First-principles data

Task: estimate the r2SCAN+rVV10 result for monolayer MoSSe (S side down) on Ir(111).
Answer: work of separation without relaxation 1.36 J/m^2, equilibrium interlayer distance deq 2.31 Å, contact work function 5.63 eV and ΔE_vac on adding the sheet -1.27 eV

Task: estimate the r2SCAN+rVV10 result for the 1T-TaSe2/ZrS2 monolayer contact.
Answer: work of separation without relaxation 0.251 J/m^2, equilibrium interlayer distance deq 3.34 Å and contact work function 4.82 eV

Task: estimate the r2SCAN+rVV10 result for monolayer Sb2Te3 on Sb(01-12).
Answer: work of separation without relaxation 0.364 J/m^2, equilibrium interlayer distance deq 3.46 Å, contact work function 4.23 eV and ΔE_vac on adding the sheet 0.0663 eV

Q: What does r2SCAN+rVV10 give for the Mo(110)/InSe monolayer contact (remark: the sheet didn't stay whole)?
A: The work of separation without relaxation is 4.39 J/m^2, the equilibrium interlayer distance deq is 1.96 Å, the contact work function is 4.70 eV and the ΔE_vac on adding the sheet is 0.583 eV.

Task: estimate the r2SCAN+rVV10 result for monolayer α-In2Se3 (tetrahedral In down) on VSe2.
Answer: work of separation without relaxation 0.244 J/m^2, equilibrium interlayer distance deq 3.46 Å, contact work function 5.23 eV and ΔE_vac on adding the sheet 1.25 eV

Task: estimate the r2SCAN+rVV10 result for the PdTe2/MoTe2 monolayer contact.
Answer: work of separation without relaxation 0.287 J/m^2, equilibrium interlayer distance deq 3.65 Å, contact work function 4.80 eV and ΔE_vac on adding the sheet -0.257 eV

Task: estimate the r2SCAN+rVV10 result for the W(100)/PtSe2 monolayer contact (remark: the sheet didn't stay whole).
Answer: work of separation without relaxation 5.02 J/m^2, equilibrium interlayer distance deq 1.81 Å, contact work function 4.22 eV and ΔE_vac on adding the sheet 0.782 eV

Q: What does r2SCAN+rVV10 give for the Ti3C2Cl2/antimonene monolayer contact?
A: The work of separation without relaxation is 0.199 J/m^2, the equilibrium interlayer distance deq is 3.65 Å, the contact work function is 4.52 eV and the ΔE_vac on adding the sheet is 0.0802 eV.